Simulation summary

r2SCAN run on Sn4SiC3 in P-6m2 (remark: doubtful: it includes the strain energy of another functional's geometry) finished: formation energy from the elements = 1.4 eV per atom
r2SCAN run on MgHg2Te3 in Imm2 finished: formation energy from the elements = -0.5 eV per atom
TM run on La3Pd4Pb4 in Immm (remark: doubtful: it includes the strain energy of another functional's geometry) finished: formation energy from the elements = -0.6 eV per atom
PET-OMAD-S (machine-learned potential) run on MgHg2Se3 in P-3m1 finished: formation energy from the elements = -0.4 eV per atom
GAM run on SrCoCu4 in P-6m2 finished: formation energy from the elements = 0.3 eV per atom
HSE06 run on Pt6In8Si in R-3 finished: formation energy from the elements = -0.6 eV per atom
PET-OMat-S (machine-learned potential) run on NiCo3Al4 in P4/mmm finished: formation energy from the elements = -0.6 eV per atom
r2SCAN run on ZrIr2Si3 in I4/mmm finished: formation energy from the elements = -0.9 eV per atom
MS2 run on K2SrNb2O7 in I4/mmm finished: formation energy from the elements = -2.7 eV per atom
PBEsol run on ZrCrSb in Pnma finished: formation energy from the elements = -0.3 eV per atom
LDA run on IrSnTe in P2_1/c (remark: doubtful: it includes the strain energy of another functional's geometry) finished: formation energy from the elements = -0.4 eV per atom
optB88-vdW run on MgZn3Se2Te2 in Cmmm (remark: doubtful: it includes the strain energy of another functional's geometry) finished: formation energy from the elements = -0.4 eV per atom